Calculated properties

Within HSE06, ordered Rb₁.₇₅Li₀.₂₅O (space group No. 215) is found to have a calculated band gap of 2.65 eV.

SrHfO₃ (space group No. 63) ((001)-plane biaxial strain: -2%) was studied in TPSSh, where its calculated band gap equals 4.82 eV. Experimentally, unstrained SrHfO3 (cubic perovskite, Pm-3m) has a band gap of 6.1 eV.

Ti₄Zn (space group No. 139) ((100)-plane biaxial strain: +2.4%) was studied in PBEsol, where its calculated band gap equals 0.00 eV.

Within HSE06, InAl₃P₂SbAs (space group No. 38) (at 3 GPa) is found to have a calculated band gap of 0.50 eV.

Within HSE06, Ir₂PdGa₃ (space group No. 123) ([100]–[001] shear strain: +4.5%) is found to have a calculated band gap of 0.00 eV.

Sr₂H₃F (space group No. 224) was studied in DSH, where its calculated band gap equals 4.28 eV.

Within M08-SO, AlIn₃N₂PAs (space group No. 1) (uniaxial ε_[001] = -3%, ε⊥ = 0) is found to have a calculated band gap of 3.02 eV.

ZrTiGe₂O₈ (space group No. 71) (at 10 GPa) was studied in DD-r2SCANH, where its calculated band gap equals 4.00 eV.

TaRh₂ (space group No. 63) was studied in optB88-vdW, where its calculated band gap equals 0.00 eV.

Within LDA, MgSe2 (space group R-3m) (+3.6% biaxial strain in the (0001) plane) is found to have a calculated band gap of 0.00 eV.

Cu₂SiO₃ (space group No. 36) ((100)-plane biaxial strain: +0.8%) was studied in PBEsol+D3, where its calculated band gap equals 1.14 eV.

Within HSE06, In5GaP4Sb2 (space group C222) (+1% uniaxial strain along [010], other dimensions held) is found to have a calculated band gap of 0.60 eV.

Ba2MgF6 (space group I4/mmm) (-0.75% biaxial strain in the (001) plane) was studied in HSE06, where its calculated band gap equals 8.92 eV.

Sn₃C₃Pb₂ (space group No. 160) was studied in PBEsol, where its calculated band gap equals 0.00 eV.

Sr₂Li₂HfSe₅ (space group No. 12) was studied in HSE06, where its calculated band gap equals 1.51 eV.

LaSc₂InN (space group No. 123) was studied in HISS, where its calculated band gap equals 0.00 eV.